DFT results

At the r2SCAN+D3(BJ) level, Ti2SnS5Se in P3m1, No. 156 shows a formation energy per atom of -1.2 eV/atom.
According to rVV10, Tl3Ga3S3Te2Se in P31m, No. 157 (remark: without LO-TO splitting) has a maximum zone-center phonon frequency (no LO-TO splitting) of 223 cm⁻¹.
According to DFT (PBEsol), Cd4Zn2Se3STe2 in C2, No. 5 has a longitudinal acoustic velocity (polycrystalline average) of 3.677 km/s, a speed of sound (shear waves, polycrystal) of 1.757 km/s and a Debye temperature Θ_D from the average sound velocity of 195.4 K.
According to optB88-vdW, RuAsP in Pmn21, No. 31 has a m_e* of 0.73 mₑ.
At the DFT (PBEsol) level, TiRu5Si4 in P4/mmm, No. 123 shows a bulk modulus of 266 GPa.
At the DFT (PBEsol) level, Ti2Mo2Rh in I4/mmm shows a bulk modulus of 218 GPa.
According to Stillinger-Weber (force field), 10H-ZnS ((11-20) biaxial strain, ε = +0.75%) has an energy relative to the unstrained structure of 0.667 meV atom⁻¹ and a mean in-plane stress (negative in compression) of 0.718 GPa.
At the RPA@r2SCAN level, Ru in Fm-3m shows a ΔE vs. HCP of 108.4 meV atom⁻¹.
According to DFT (PBEsol), LaRu2BGe2 in P4/mmm, No. 123 has a single-crystal elastic constant C44 of 71.53 GPa, an intraband plasma frequency ω_p (isotropic average) of 3.967 eV, an in-plane Drude plasma frequency of 3.453 eV, a c-axis unscreened plasma energy of 4.833 eV, a ρ_0λ averaged over transport directions of 16.13 10⁻¹⁶ Ω m² and a ρλ perpendicular to the c-axis of 19.69 10⁻¹⁶ Ω m².
According to DFT-LDA, ZnMnSn in P4/nmm (remark: not the ground state) has a theoretical VBM–CBM gap of 0.0 eV.
According to DFT (r2SCAN), Ti4AgAl3 in I4/mmm, No. 139 (keeping the Sc4AgAl3 lattice) has a mean NN distance of 2.933 angstrom and a ⟨d_NN⟩ (Ti site, 8-fold coordination) of 2.943 angstrom.
At the hybrid DFT (HSE06) level, ZrPdSi2 in R-3m, No. 166 shows a bulk modulus of 153 GPa.
At the DFT (PBEsol) level, Nb4Pt in R-3m, No. 166 shows a lowest q = 0 optical phonon frequency ν_opt (minus sign if imaginary) of 105.4 cm⁻¹.
At the LDA (VWN) level, HfAuMg2 in F-43m, No. 216 (remark: doubtful) shows a mean Fermi speed of 4.950 10⁵ m/s.
According to WC, ordered Ba0.75Sr0.25O in Pm-3m, No. 221 has a formation energy per atom of -2.6 eV/atom.
According to DFT-LDA, BaMg2SbBi in P3m1 has a theoretical lowest direct bandgap of 1.055 eV.